{"formula": "CrIr5", "sg": "Cmmm", "xc": "MACE-MPA-0 (machine-learned potential)", "ΔEf [eV/atom]": -0.1}